Computed values

compound  functional  d_TS(Mo-C), breaking bond [Å]  transition-state imaginary-mode wavenumber with immobile slab atoms, sign dropped [cm⁻¹]  q_Bader(ads) at the TS [e]  ZPE correction to E_a,fwd [eV]
the reaction Mo(CH2CHCHCH2)2(CH2CHCHCH)* → Mo(CH2CHCHCH2)2* + CH2CHCHCH* on Mo(110)  rev-vdW-DF2  3.90  65  -3.39  -0.09